Computed values

Ni(PF3) surface species on NiSi(010) with Ni and Si in the outermost layer (axis lengths b < a < c); rev-vdW-DF2 (remark: this method missed its lab check); E_f (vs. Ni(s), HF(g), PH3(g), H2(g)): -3.32 eV